Compound, Space group, Theory, Remark, Energy of mixing from Ca2Pd2CuGe3 and Sr2Pd2CuGe3 in the Amm2 structure [meV/atom]
triclinic SrCaPd2CuGe3, P1, vdW-DF2, doubtful: it includes the strain energy of another functional's geometry, 5.421